Task: estimate the DFT (r2SCAN) result for a neutral As monovacancy (site 1 of 4) in In3PAs2 (space group P3m1, trigonal) (48-atom simulation cell, with respect to the elemental phases).
Answer: ΔE_f 2.75 eV

Task: estimate the DFT (r2SCAN) result for HfMoGe (space group Pnma).
Answer: volume 17.0 Å3/atom